{"formula": "Mg₂CrAu", "sg": "P2₁/m, #11", "xc": "r²SCAN", "V/N [Å^3/atom]": 18}
{"formula": "Co₂B₂O₃Se₃", "sg": "P3, #143", "xc": "r²SCAN+rVV10", "density [g cm⁻³]": 4.77, "signed distance to the hull of all other phases (positive above) [meV/atom]": 78, "E_coh [eV per atom]": 5.31, "total density of states (TDOS) at EF [per eV per atom]": 0.16}